one-shot HSE06 on r2SCAN+rVV10 orbitals and geometries gives a free-standing (011) film of 8 cation layers cut from non-polar orthorhombic (Pbcn) HfO2 (indexed on a 4.9 × 5.7 × 5.2 Å cell, with 2 H2O taken up on each face per 38 Å² cell) (remark: the same calculation in r2SCAN+rVV10 missed its lab check) a surface energy (mean of both faces, relative to the crystal and free H2O at 0 K) of 0.4 J m-2 and an adsorption energy per H2O relative to the bare film (negative if favorable) of -1.561 eV.